Calculated properties

Within r2SCAN+rVV10, the band of the skeletal bend at CH bonded to two C and Ru (mixed with the antisymmetric Ru-C stretch of CH bonded to two C and Ru; the lower in wavenumber of 2 such; 2 modes per cell) at the reacting site before the step O-Ru(C5H5)* + H2O → O-Ru(OH)* + CpH (earlier: RuCp2 binds at O-H and loses Cp as CpH) on α-cristobalite SiO₂(101) surface with 4.9 single silanol groups per nm² (lateral cell size 1.6 nm²) (remark: such values missed their lab check in r2SCAN+rVV10) is found to have an intensity-weighted band centre (harmonic) of 583 cm⁻¹ and a harmonic wavenumber ν̃ of the deuterated analogue (D instead of H) of 512 cm⁻¹.

Within PBE0-D3(BJ)/SMD//B3LYP-D4, the aqueous cleavage of the Si-N bond of Si(CH3)(NH2)2-NHSiH3 (a cluster model of SiCN) by HF with H3PO4 (3 further explicit waters, etchant at 1 mol/L, its parts already together, an alternative to the lowest path found, associative path) (remark: this method missed its lab check; ωB97M-V's Si-N barriers are far below those from measured etch rates) is found to have a ΔG‡ at 25 °C (maximum rise in G from the reactants or any prior minimum) of 48.6 kJ mol⁻¹.

Within r2SCAN meta-GGA, Al on Si's site next to B on C's site in 4H-SiC (P63mc) (4H polytype, charge 0, on the C site with 4 Si at 1.89 Å and the Si site with 4 C at 1.89 to 1.90 Å, atom: B with 3 Si at 1.92 to 1.93 Å and 1 Al at 2.30 Å, part of the defect) is found to have a B Bader charge q (ground state) of -2.11 e.

Within transition-state theory with Eckart tunneling on ωB97M-V//ωB97X-D3(BJ), the gas-phase protolysis BBr3 + CH3C(O)OH → BBr2OC(CH3)(O) + HBr (remark: this method missed its lab check on rates; overstated, as the saddle lies below the reactants) is found to have a base-10 logarithm of the limiting high-pressure rate constant k∞ in cm³ molecule⁻¹ s⁻¹ at 100 °C of -11.7, a base-10 logarithm of the limiting high-pressure rate constant k∞ in cm³ molecule⁻¹ s⁻¹ at 200 °C of -12.4, a base-10 logarithm of the limiting high-pressure rate constant k∞ in cm³ molecule⁻¹ s⁻¹ at 300 °C of -12.8 and a base-10 logarithm of the limiting high-pressure rate constant k∞ in cm³ molecule⁻¹ s⁻¹ at 400 °C of -13.0.

The N_B–B_N complex in h-boron nitride (at the experimental lattice parameters, charge state 0) was studied in r2SCAN meta-GGA (remark: such values missed their lab check, which had only other elements), where its initial-state B 1s BE shift vs. pristine bulk (one atom, 1.1 Å from defect center) equals -1.45 eV, its initial-state B 1s BE shift vs. pristine bulk (one atom, 1.4 Å from defect center) equals 0.33 eV, its initial-state B 1s BE shift vs. pristine bulk (one atom, 2.1 Å from defect center) equals -1.07 eV, its initial-state B 1s BE shift vs. pristine bulk (one atom, 2.7 Å from defect center) equals -0.79 eV, its initial-state B 1s BE shift vs. pristine bulk (one atom, 3.1 Å from defect center) equals 0.51 eV and its initial-state B 1s BE shift vs. pristine bulk (one atom, 3.2 Å from defect center) equals 0.64 eV.

The La_Hf defect in monoclinic hafnia (P2₁/c) (charge +2, spin 3/2, about C1 symmetry, nucleus: Hf with 7 O at 2.05 to 2.18 Å, 7.86 Å from the atom with the most spin) was studied in PBEsol on HSE06 geometries (remark: a lower, rearranged state exists; the isotropic part lacks core polarization), where its isotropic hyperfine coupling constant of ¹⁷⁷Hf equals -6.39 MHz and its ¹⁷⁷Hf dipolar HFC A_dip (A∥ = A_iso + 2A_dip) equals 0.14 MHz.

hexagonal 2H-WSe₂ (P63/mmc) with W sites 4.17% occupied by Sn (6.7×10²⁰ dopants/cm³) (bulk layered solid, neutral supercell doping, frozen undoped r2SCAN+rVV10 lattice, site point group -6m2, scalar-relativistic (no SOC)) was studied in LAK on r2SCAN+rVV10 geometries (remark: not checked against measurements; another form is close in energy, and other methods may prefer it), where its EC(doped) − EC(undoped) with the host cores aligned equals 0.019 eV, its spectral weight PKm(k) of the conduction band edge state equals 86 %, its CBM weight on Sn equals 2.6 % and its CB edge exchange splitting (minority spin minus majority spin) equals 0.097 eV.

Within r2SCAN on HSE06 geometries, the Oᵢ–Sn_Ga complex in monoclinic gallium(III) oxide (charge 0, spin 1/2, on the Ga site with 6 O at a mean 2.00 Å, about C1 symmetry, nucleus: Ga with 5 O at 1.86 to 2.01 Å, 2.01 Å from the atom with the most spin) (remark: this charge is never the stable one) is found to have a CQ(⁶⁹Ga) of 19.4 MHz and a net unpaired spin inside the atomic Voronoi polyhedron of -0.009 electrons.

Within DD-r2SCAN, the Cu_Ti defect in rutile (titania) (μ_tot(q = 0) = 3 μB, μ_tot(q = -1) = 2 μB) (remark: the same atoms are lower as another defect; depends on the cell's size; from an extrapolated curve; such barriers missed their lab check, and real ones can be far lower) is found to have a classical electron capture barrier at charge 0 from the configuration coordinate diagram of 1.20 eV and an Eb (Marcus), electron capture, q = 0 of 0.72 eV.

The Liᵢ–Li_Ga complex in hexagonal gallium(III) nitride (most favourable atomic arrangement for each defect charge) was studied in DD-r2SCAN (remark: not checked against measurements), where its Ω_rel at q = 0 equals 5.7 Å³, its biaxial strain coefficient of the formation energy, (001) plane, tensile strain positive, charge state q = 0 equals -158 meV/%, its rate of change of the formation energy with uniaxial-stress tensile strain along [100], q = 0, lowest value over orientations equals -61 meV/% and its dE_f/dε for uniaxial stress ∥ [100] (ε > 0 in tension, q = 0, max. over orientations) equals -37 meV/%.

An O atom (bonded to 2 In and 1 Ga; 3.38 Å from the defect) at an O vacancy with one H 2.2 Å away (charge -1; as H on metal; the missing O was bonded to 1 In, 1 Ga and 1 Zn; the metals nearest to the vacant site are In at 1.6 Å, Ga at 1.7 Å, Zn at 2.5 Å, Zn at 2.7 Å and Ga at 3.7 Å) in a-InGaZnO₄ was studied in LAK on r2SCAN geometries (remark: such values missed their lab check; a learned potential made the glass; metals trap two of the electrons, and in HSE06 such forms are almost never as stable as charge +1), where its electric quadrupole coupling constant C_Q of the O-17 nucleus equals 5.23 MHz.

Within optB88-vdW//rev-vdW-DF2, N₂H₄* + I* → NH₂NH* + HI* over Mo(110) at an I precoverage of 5.3 per nm² (simulation cell of 1.12 nm² in the surface plane) (remark: the same calculation in rev-vdW-DF2 missed its lab check on clean surfaces' barriers; the barrier may be too high, as the path starts above the reactants' lowest state) is found to have a reverse Ea relative to isolated adsorbed products of 0.88 eV and a coverage-induced shift of the transition-state energy from its clean-surface value, both relative to the gas phase of 0.97 eV.

Within r2SCAN meta-GGA, the 21 non-hydroxyl O atoms (those within 4 Å of the defect) at an O vacancy holding two H (charge +2; as one H on metal and a hydroxyl; the missing O was bonded to 4 In; nearest metals In at 2.1 Å, In at 2.3 Å, In at 2.3 Å, In at 2.6 Å and Ga at 3.5 Å) in a-In–Ga–Zn–O with cation ratio In:Ga:Zn = 3:1:2 (remark: not checked against measurements; a learned potential made the glass; without the cell's charged background, about 0.2 eV higher per unit of positive charge) is found to have an average initial-state O 1s core-level binding energy shift relative to the same atoms in the defect-free structure of 0.14 eV.

An O atom (bonded to 1 In and 2 Ga; 2.68 Å from the defect) at interstitial H (charge -1; as H on metal; nearest metals Ga at 1.5 Å, Ga at 2.6 Å, Ga at 2.9 Å, In at 2.9 Å and Ga at 3.0 Å) in amorphous indium gallium oxide with an atomic In:Ga ratio of 1:1 was studied in r2SCAN meta-GGA (remark: not checked against measurements; a learned potential made the glass; usually not the lowest form at this charge; includes a lasting rearrangement of the glass; without the cell's charged background, about 0.2 eV higher per unit of positive charge; with the core hole its sign may differ), where its initial-state O 1s binding energy relative to the average for oxygen in the defect-free film equals -0.35 eV and its defect-induced initial-state shift in the O 1s binding energy of the same atom equals -0.07 eV.

Within optB86b-vdW on r2SCAN geometries, the Ru_Ni defect in NiSi₂ (nickel disilicide) (Fm-3m) (rich limits from the elemental reference phases or the onset of spontaneous vacancy formation, neglecting secondary compound phases) (remark: not checked against measurements) is found to have a solution energy of Ru under Ni-rich conditions, relative to bulk Ru of -0.39 eV and a solution energy of Ru under Si-rich conditions, relative to bulk Ru of -1.38 eV.

gaseous SiH(NMe2) (name: (dimethylamido)hydridosilicon) was studied in G0W0@ωB97X-D3(BJ)//ωB97X-D3(BJ), where its ionisation energy of occupied level 1, counted from the highest, degenerate levels grouped equals 8.6 eV, its ionisation energy of occupied level 2, counted from the highest, degenerate levels grouped equals 9.7 eV, its ionisation energy of occupied level 3, counted from the highest, degenerate levels grouped equals 12.3 eV, its ionisation energy of occupied level 4, counted from the highest, degenerate levels grouped equals 13.5 eV, its ionisation energy of occupied level 5, counted from the highest, degenerate levels grouped equals 14.3 eV and its ionisation energy of occupied level 6, counted from the highest, degenerate levels grouped equals 14.6 eV.

MeOH adsorbed on bare α-Al2O3(1-102) (coverage 0.82 per nm², intact) was studied in rev-vdW-DF2//r2SCAN+rVV10, where its E_ads (negative for stable adsorption) equals -1.67 eV.

Within LAK on r2SCAN geometries, an O atom (bonded to 1 Ga and 2 Zn; 3.40 Å from the defect) (the higher in coupling of 2 such) at an O vacancy holding one H (charge -1; as H on metal; the missing O was bonded to 1 Ga and 3 Zn; nearest metals Zn at 1.7 Å, Ga at 1.7 Å, Zn at 1.8 Å, Zn at 2.1 Å and Zn at 3.7 Å) in amorphous gallium zinc oxide with an atomic Ga:Zn ratio of 1:1 (remark: such values missed their lab check; a learned potential made the glass; it may ionize in a larger cell; metals trap two of the electrons) is found to have an electric quadrupole coupling constant C_Q of the O-17 nucleus of 4.63 MHz.

Within r2SCAN+rVV10//rev-vdW-DF2, the elementary step WOCl₄* → WOCl₃* + Cl* on the Si termination of tetragonal WSi₂(112) at 18.5 nm⁻² W precoverage (simulation cell of 1.24 nm² in the surface plane) (remark: the same calculation in rev-vdW-DF2 missed its lab check on clean surfaces' barriers; the layer is metastable; further bonds break past the saddle) is found to have a transition-state level on the energy profile, with the gas-phase reactant as zero of -8.13 eV.

Within rev-vdW-DF2, SiH₃Cl on CH₃O-covered, Si-terminated NbSi₂(10-12) (CH₃O coverage 7.8 nm⁻²) (simulation cell of 1.53 nm² in the surface plane) (remark: this method missed its lab check on clean surfaces; the surface itself rearranges; an adsorbed state may be short-lived; it may split as it lands) is found to have an adsorption energy (negative values indicate binding) of -0.24 eV.

Within r2SCAN+rVV10, a C atom (in C8H21N2Sn; bonded to 3 H and C; one of 3 alike) of the adsorbed product of the step O-H* + Sn(tBu)(NMe2)3 → O-Sn(tBu)(NMe2)2* + HNMe2 on ZnO(0001) (wurtzite, hydroxylated, 5.6 bridging OH/nm²) (0.92 nm⁻² coverage) (remark: the slab has an unscreened polarization field; the product may have lower forms) is found to have a d_min(C–H) of 1.09 Å, a longest C–H bond length of 1.10 Å, a bond length d(C-C) of 1.53 Å and a z coordinate relative to the highest non-hydrogen atom of the slab without adsorbate of 4.2 Å.

Within PBE0-D3(BJ)/SMD//B3LYP-D4, the aqueous cleavage of the Si-Ge bond of SiH2(GeH3)-GeH3 (a cluster model of SiGe) by HF2⁻ (4 further explicit waters, etchant at 1 mol/L, associative path) (remark: this method missed its lab check; no saddle was found, so a constrained structure stands in for it; in ωB97M-V/SMD it lies below a neighboring minimum, so is no barrier from that side) is found to have a Gibbs free energy change ΔG on going from the separated reactants to the second TS (Si–Ge scission) at 25 °C of 80.4 kJ mol⁻¹.

The reaction Ga(C2H5)3(g) + H* → Ga(C2H5)2* + C2H6(g) (exchange with a surface group; the molecule's C atom bonds to the surface group's H atom, and the rest of the molecule stays on the surface) at a surface P atom on GaP(001)-(2×2), H-covered (1 H/dimer, cell area 1.18 nm²) was studied in r2SCAN+rVV10 (remark: not checked against measurements), where its ΔE‡ (from the adsorbed state) equals 0.84 eV, its ΔE‡ measured from the infinitely separated reactants equals -0.37 eV and its Eb,rev referenced to the adsorbed products equals 1.12 eV.

As-site Ge at a perfect (undissociated) screw dislocation in GaAs (gallium(III) arsenide) (F-43m) (Burgers vector 1/2⟨110⟩, line along ⟨110⟩, core structure: glide set, reconstructed with a double period, one defect per 16.0 Å of line) was studied in r2SCAN meta-GGA (remark: this method missed its lab check in Si), where its defect–dislocation interaction energy, attraction counted as positive, Fermi energy 0.14 eV above the valence band edge equals 0.62 eV and its defect–dislocation interaction energy, attraction counted as positive, Fermi energy 0.79 eV above the valence band edge equals 0.51 eV.